| formula | space group | system | method | remark | result |
|---|---|---|---|---|---|
| m-HfO2 | - | Si–Cu complex (Si_Hf–Cu_i), charge 0, spin 1/2, about C1 symmetry, nucleus: O with 1 Cu at 2.08 Å and 3 Hf at 2.11 to 2.17 Å, 2.08 Å from the atom with the most spin | PBEsol on HSE06 geometries | - | a_iso(¹⁷O) -48.5 MHz; anisotropic ¹⁷O hyperfine coupling constant b (A∥ = a + 2b) -7.65 MHz; spin density integrated over the atom's Voronoi cell 0.056 electrons |
| ordered Hf0.5Zr0.5O2 | Pc | C–C complex (C_O–C_O), polar orthorhombic phase, Hf and Zr in alternate (001) planes, charge -1, spin 1/2, on the O site with 2 Hf and 2 Zr at a mean 2.19 Å and the O site with 2 Hf and 2 Zr at a mean 2.19 Å, about C1 symmetry, nucleus: O with 2 Hf at 2.06 to 2.13 Å and 1 Zr at 2.16 Å, 4.56 Å from the atom with the most spin | r²SCAN on HSE06 geometries | this charge is never the stable one; in a test radical the isotropic part was over 25% off the all-electron value | a_iso(¹⁷O) -6.96 MHz; anisotropic ¹⁷O hyperfine coupling constant b (A∥ = a + 2b) -1.30 MHz |
| alpha-Al2O3 | - | N–Si complex (N_O–Si_Al), charge -1, spin 1/2, about C1 symmetry, nucleus: O with 1 Si at 1.76 Å and 3 Al at 1.88 to 2.07 Å, 1.76 Å from the atom with the most spin, mean of 2 alike | HSE06 | this charge is never the stable one | a_iso(¹⁷O) -102 MHz; anisotropic ¹⁷O hyperfine coupling constant b (A∥ = a + 2b) -7.88 MHz; spin density integrated over the atom's Voronoi cell 0.057 electrons; atomic s spin population ρ_s (PAW sphere) 0.011 electrons; integrated p spin density inside the atomic PAW sphere 0.033 electrons |
| m-ZrO2 | - | Ta–H complex (Ta_Zr–H_i), charge -1, spin 1/2, about C1 symmetry, nucleus: O with 3 Zr at 2.15 to 2.20 Å, 1 H at 2.25 Å and 1 Ta at 2.25 Å, 2.25 Å from the atom with the most spin | PBEsol on HSE06 geometries | - | a_iso(¹⁷O) 1.53 MHz; anisotropic ¹⁷O hyperfine coupling constant b (A∥ = a + 2b) -1.90 MHz; quadrupolar coupling constant χ of oxygen-17 1.03 MHz; spin density integrated over the atom's Voronoi cell 0.019 electrons |